Compound; Case; Method; Remark; Indium-115 quadrupolar coupling C_Q [MHz]; Quadrupolar asymmetry parameter ηQ
amorphous InGaZnO4 (cooled at 270 K/ps); "In atom (bonded to 5 O; 2.57 Å from the defect) at interstitial H (charge +1; as a hydroxyl; nearest metals In at 2.6 Å, In at 2.7 Å, In at 2.8 Å, Ga at 2.8 Å and Zn at 2.9 Å)"; r²SCAN; "such values missed their lab check, which had only other elements; a learned potential made the glass; includes a lasting rearrangement of the glass"; -163; 0.78